r²SCAN predicts that Ag-doped Σ11 (113)[1-10] symmetric tilt grain boundary in fcc Rh (one solute atom per 0.84 nm²) (remark: not checked against measurements) has a ΔE_seg,FS from substitutional bulk Rh, minimum-energy site on either fracture surface, negative if bound of -1.43 eV.